DFT results

According to r2SCAN+rVV10, the etch step CCl4(g) → CCl3 (near the surface, with no covalent bond to it) + Cl (on 1 In) (CCl4 breaking its C-Cl bond) on clean (110) surface of InP (periodic surface cell, 1.47 nm² in area) has a chlorine-carbon distance in the transition-state geometry, for the bond that breaks of 2.51 Å and a lower bound on the imaginary frequency of the transition state of 190 cm^-1.